First-principles data

At the r2SCAN with HSE06 band edges level, a magnesium substitutional on indium in bixbyite In$_2$O$_3$ (Wyckoff position 24d, 6 O neighbors, mean distance 2.19 Å, chemical potentials referenced to the elemental phases (Δμ$_i$ = 0)) (remark: not checked against measurements) shows a formation energy for E$_F$ in the middle of the band gap of -0.10 eV and a thermodynamically stable charge state at E$_F$ = E$_{VBM}$ + E$_g$/2 of -1 e.